DFT results

## CoIr (#164), (101̄1)-oriented surface, film thickness 4.4 Å
r2SCAN results
remark: doubtful
surface energy per unit area: 2.8 J m-2

## MnFe3 (P4/mmm), (110) surface, 7.8 Å film
WC results
remark: doubtful: it includes the strain energy of another functional's geometry
surface energy per unit area: 3.0 J m-2

## AgCuSc₄ (#123), (110)-oriented surface, film thickness 4.6 Å
PBEsol results
surface energy per unit area: 1.2 J m-2

## Cl₆Cs₂HgPd (#139), (100)-oriented surface, film thickness 14.8 Å
PET-OMAD-S+D3(BJ) (machine-learned potential) results
surface energy per unit area: 0.3 J m-2

## Ag2AuGaF6 (C2/m), (010) surface, 12.8 Å film
SevenNet-l3i5 (machine-learned potential) results
surface energy per unit area: 0.2 J m-2

## Cd₄MgO₅ (#139), (110)-oriented surface, film thickness 4.6 Å
r2SCAN results
surface energy per unit area: 0.7 J m-2

## O₁₂Sc₆Te (#148), (112̄0)-oriented surface, film thickness 9.2 Å
TM results
remark: doubtful: it includes the strain energy of another functional's geometry
surface energy per unit area: 1.5 J m-2

## Al₃Zn (#123), (110)-oriented surface, film thickness 4.0 Å
r2SCAN results
surface energy per unit area: 1.1 J m-2